DFT results

rearranged NH₂- and NH-terminated amorphous Si₃N₄ surface in which 0.9 NH₂ groups per nm² have been replaced by bromine, reaction NH2(surface) + HBr(g) → Br(surface) + NH3(g), A = 1.16 nm² per surface cell by RPBE//r²SCAN+rVV10 (remark: not checked against measurements; its edge-sharing tetrahedra may be unusually reactive; one patch of a glass that a learned potential made) => mean reaction energy (from zero up to this coverage) -0.46 eV
α-cristobalite SiO2(101) with 4.9 single silanols per nm², reaction O-AlMe(OiPr)* + O3 → O-Al(OiPr)(OOOMe)* (oxidant's insertion; following O-H* + AlMe2(OiPr) → O-AlMe(OiPr)* + CH4; the grafted Al is bonded to one O and one OH of the surface), 1.63 nm² cell by HSE06-D3(BJ)//r²SCAN+rVV10 (remark: not checked against measurements) => adsorption energy before reaction (negative if bound) -0.13 eV, reaction energy (from the separated reactants to the product) -3.38 eV
one added water molecule (whole or as two hydroxyls) in amorphous In-Zn oxide (In:Zn = 1:5), at a site beside a void where it rests at charge 0 as two hydroxyls, with O bonded to Zn at 1.94 Å, Zn at 1.98 Å, Zn at 2.30 Å, and O bonded to Zn at 1.97 Å, Zn at 2.16 Å, Zn at 2.22 Å, Fermi level at the conduction band minimum, against water vapour by HISS (remark: a learned potential made the glass; not checked against measurements, and a related check on crystals missed; without dispersion; one site in one model) => formation energy (charge 0) -0.80 eV
electron-induced dipolar dissociation of gaseous CH₂FO into O⁻ and CH₂F⁺, parent molecule: fluoromethoxy radical by PBE0-D3(BJ)//ωB97X-D3(BJ) (remark: not checked against measurements) => thermochemical threshold energy at 0 K 12.21 eV
gas-phase dissociative ionization e⁻ + MoCp(OH) → MoCp⁺ + OH + 2 e⁻ by B2GP-PLYP-D3(BJ)//ωB97X-D3(BJ) (remark: not checked against measurements) => thermochemical threshold energy at 0 K 11.15 eV
formation of B* and O* from BO* on the Si-terminated PtSi(011) slab (bulk lattice parameters b < a < c) by harmonic transition-state theory on optB88-vdW//rev-vdW-DF2 (remark: the same calculation in rev-vdW-DF2 missed its lab check on barriers) => log10 of the forward rate constant in s⁻¹ (200 °C) -12.8, log10 of the forward rate constant in s⁻¹ (300 °C) -8.2, log10 of the forward rate constant in s⁻¹ (400 °C) -5.0
association complex formed by NbF₅ and SiH₂Cl₂ in the gas phase before they exchange ligands to yield NbHF₄ and SiHCl₂F, spin singlet by ωB97M-V//ωB97X-D3(BJ) (remark: not checked against measurements) => enthalpy at 298 K relative to the separated reactants -25.3 kJ/mol
bare tetragonal SrTiO3(001), SrO-ended, etch step *OH + *OH → *O + H2O(g) (H2O forming from OH and a neighbouring OH; once the site has reacted with 2 HBr), 1.21 nm² cell by r²SCAN+rVV10 (remark: the initial surface may have a lower form) => zero-point correction to the reaction energy (to the separated products) -0.09 eV